First-principles data

r²SCAN+rVV10 gives Bi<sub>7</sub>Te (Pnnm) (wavelength: 633, thickness: 10) a spectrally averaged (400–700 nm) volume-normalised absorption of a small nanosphere in water of 7.3 μm² per μm³, a spectrally averaged (700–1350 nm) volume-normalised absorption of a small nanosphere in water of 1.7 μm² per μm³ and an average interband ε<sub>2</sub> from 800 to 2500 nm of 72.6.